RPBE//rev-vdW-DF2 run on reaction Co(EtCp)2* → Co(cyclo[C(CHCH3)CHCHCHCH])(EtCp)* + H* on Co/Si-terminated CoSi2(110) (remark: this method puts whole depositions too far uphill) finished: reaction energy E_rxn, non-interacting separate adsorbates = 1.45 eV
rev-vdW-DF2 on r2SCAN+rVV10 geometries run on amorphous GeSe2, reaction Se-Se + H2S → Se-SH + H-Se of one molecule with one Se-Se bond, at one 2.36 Å bond picked as typical, with the attacked Se bonded to 1 Ge and 1 Se, and the leaving Se to 1 Se and 1 Ge at an angle of 101° to the bond (remark: the same calculation in r2SCAN+rVV10 missed its lab check on reaction energies; a learned potential made the glass) finished: reaction energy ΔE referenced to the isolated molecule and the bare glass, negative if favorable = 0.23 eV
PBE0-D3(BJ) on r2SCAN+rVV10 geometries run on BPSG oxide with atomic ratios B/Si = 3/14 and P/Si = 2/14 (simulation cell Si28B6P4O75), reaction Si-O + CH3OH → Si-OCH3 + H-O of one molecule with one Si-O bond, lowest found in a search over such bonds (remark: the same calculation in r2SCAN+rVV10 missed its lab check on reaction energies; the glass is a bond-switching model) finished: reaction energy ΔE referenced to the isolated molecule and the bare glass, negative if favorable = -0.64 eV
RPBE//rev-vdW-DF2 run on dissociation of adsorbed CHCHCHCHC into adsorbed CCHCHCHC and H on Pt(111) (remark: not checked against measurements) finished: reaction energy E_rxn, non-interacting separate adsorbates = -0.37 eV
rev-vdW-DF2 run on the reaction HCOOH* → COOH* + H* on Mo(110) precovered with 3.6 PF3 per nm², 1.12 nm² cell (remark: not checked against measurements) finished: reaction energy E_rxn, non-interacting separate adsorbates = -0.45 eV
r2SCAN+rVV10 run on amorphous silicon oxycarbide with 9% C and no H (modelled as Si42C10O64), reaction Si-C + HBr → Si-Br + H-C of one molecule with one Si-C bond, at one 1.97 Å bond picked for a low transition state, with the attacked Si bonded to 2 O and 2 C, and the leaving C to 4 Si at angles of 84°, 104° and 129° to the bond (remark: this method missed its lab check on reaction energies; the glass is a bond-switching model) finished: reaction energy ΔE referenced to the isolated molecule and the bare glass, negative if favorable = 0.45 eV
r2SCAN+rVV10//rev-vdW-DF2 run on CH2CHCH* dissociation to CHCHCH* and H* on C54-phase TiSi2(131) with mixed Si/Ti termination (indexed with a < b < c) (remark: not checked against measurements) finished: reaction energy E_rxn, non-interacting separate adsorbates = 0.13 eV
RPBE//r2SCAN+rVV10 run on Ge(001) 2×1 surface without co-adsorbates, reaction GeCl3* → GeCl2* + Cl* (decomposition of an adsorbed fragment; the group's Cl moves to a surface Ge atom that is two bonds from its site, and its Ge atom bonds to a surface Ge atom that is two bonds from its site) at the two atoms of one dimer (Ge-GeCl3 and Ge-Cl), 2.56 nm² cell (remark: not checked against measurements) finished: energy of reaction to the product, lowest-energy site found = -0.35 eV
optB88-vdW//rev-vdW-DF2 run on dissociation of adsorbed CH2NCCH into adsorbed CHCN and CH2 on the (101) surface of θ-CuAl2, Al/Cu-terminated (remark: not checked against measurements) finished: reaction energy E_rxn, non-interacting separate adsorbates = -0.56 eV
optB88-vdW//rev-vdW-DF2 run on the reaction CH3NH2* → CH3* + NH2* on Al/Ru-terminated RuAl(110) (remark: not checked against measurements) finished: reaction energy E_rxn, non-interacting separate adsorbates = -0.08 eV
r2SCAN+rVV10//rev-vdW-DF2 run on reaction MoCp2* + H* → Mo(Cp)* + CpH* on Si-terminated Mo5Si3(110) (remark: this method puts whole depositions too far uphill) finished: reaction energy E_rxn, non-interacting separate adsorbates = -0.91 eV
optB88-vdW//rev-vdW-DF2 run on reaction Al(EtCp)(CH3)2* → Al(EtCp)(CH3)* + CH3* on Al-terminated Ni2Al3(10-11) (remark: this method puts whole depositions too far uphill; an adsorbate's ring lies on the surface, and has nearly left its metal) finished: reaction energy E_rxn, non-interacting separate adsorbates = -0.22 eV